DFT results

compound & case & method & remark & EA (bulk band edge, higher-vacuum-level surface) [eV] & EA (bulk band edge, lower-vacuum-level surface) [eV] \\
\hline
t-Hf0.5Zr0.5O2 (100) slab in vacuum (P42/nmc, 8 cation layers) & indexed on a 3.6 × 3.6 × 5.2 Å cell, Hf and Zr in alternate planes, 1×2 cell, bare & one-shot HSE06 on r2SCAN+rVV10 orbitals and geometries & not checked against measurements; it may have no barrier to the lower form; only metastable; the k-mesh can miss a band edge & 1.80 & 1.43 \\